[r2SCAN+rVV10] α-cristobalite SiO2(101) with 4.9 single silanols per nm², loss peak (mostly the O-H stretch of OH bonded to La) in the infrared difference spectrum (after less before, reacting groups only, field normal to the surface, 20 cm-1 line width) of the step La-O-H* + HfCl4 → La-O-HfCl3* + HCl (earlier: LaCp3 binds at O-H and loses Cp as CpH, then H2O replaces the grafted group's Cp with OH, releasing CpH (twice)), 1.6 nm² cell (remark: not checked against measurements; other bonds also changed, which the equation doesn't show; the product may have lower forms): IR band strength lost per cell, taken as that of one line with the same peak amplitude = 48 km/mol